Calculated properties

r2SCAN predicts that an orthorhombic Sc₆Au₅Ga(010) slab in Cmmm, orthorhombic (14.3 Å thick film) has a surface formation energy of 1.17 J/m^2.
PET-OMat-S+D3(BJ) (machine-learned potential) predicts that a freestanding sheet of monoclinic BiSBr in P2₁/m, monoclinic (1 monolayer) has a cleavage energy E_cl of 0.23 J/m^2.
DD-RSH-CAM predicts that orthorhombic MgGa₂SnN₄ in Pmm2, orthorhombic has a strong-absorption onset (α = 10 μm⁻¹) of 3.408 eV, a reflectivity R(λ = 589 nm) of 18.17 %, a real refractive index (589 nm) of 2.477, an optical constant k at λ = 589 nm of 0.135, a real refractive index (193 nm) of 2.655 and an optical constant k at λ = 193 nm of 0.924.
vdW-DF2 gives a Ni_Pt center in tetragonal FePtPdCu in I4̄m2, tetragonal (1 of 8 replaced) an average DOS within approximately ±0.4 eV of the Fermi level of 0.639 states/eV per atom, a spin polarization near E_F of -50.94 %, a M_tot per cell of 29.92 μB and a highest spin magnetic moment among all atomic sites of 3.016 μB.
r2SCAN predicts that a tetragonal LaNi₄Si₂(101) slab in I4/mcm, tetragonal (12.8 Å thick film) has a work function of 3.55 eV.
N12 predicts that the (0001) surface of Ti3Mo2 in R-3m (13.7 Å film) has a work function of 3.34 eV.
HSE06 predicts that an orthorhombic Ba₂Cu₃O₅(100) slab in Cmmm, orthorhombic (5.9 Å thick film) (remark: doubtful: it includes the strain energy of another functional's geometry) has a surface formation energy of 0.56 J/m^2.
MS-B86bl predicts that a monoclinic ScNbO₄(110) slab in C2/m, monoclinic (7.4 Å thick film) has an electron affinity (EA) of 2.83 eV.